DFT results

[HSE06] BFeY (P4/nmm): electronic density of states near the Fermi level (within about 0.4 eV) = 0.468 states/eV per atom, spin polarisation in the vicinity of the Fermi level = -19.62 %, max. atomic spin moment ms = 1.810 μ_B
[r2SCAN] MnFeNiGa (F-43m), Cd substituting for Ga, 1 in 8: electronic density of states near the Fermi level (within about 0.4 eV) = 0.673 states/eV per atom, spin polarisation in the vicinity of the Fermi level = -11.32 %, net spin magnetisation per cell = 42.2 μ_B, max. atomic spin moment ms = 3.534 μ_B
[rMS-RPBEl] Pd4Sb2Y (P42/mnm): electronic density of states near the Fermi level (within about 0.4 eV) = 0.482 states/eV per atom
[r2SCAN+SOC] AgCu3Pt (I4mm): electronic density of states near the Fermi level (within about 0.4 eV) = 0.402 states/eV per atom
[v2-sregTM] Al3AuLa3 (C2/m): electronic density of states near the Fermi level (within about 0.4 eV) = 0.644 states/eV per atom
[HSE06] GaHfPt (P-62c), In replacing Ga (In_Ga), 1 in 12: electronic density of states near the Fermi level (within about 0.4 eV) = 0.208 states/eV per atom
[r2SCAN+SOC] AlCTaTi (P-6m2), B replacing C (B_C), 1 in 8: electronic density of states near the Fermi level (within about 0.4 eV) = 0.309 states/eV per atom
[r2SCAN-L] full-Heusler Co2MnSn: electronic density of states near the Fermi level (within about 0.4 eV) = 0.404 states/eV per atom, spin polarisation in the vicinity of the Fermi level = 52.15 %, max. atomic spin moment ms = 3.256 μ_B [experiment: ordered moment 4 μB (L2_1, for Mn)]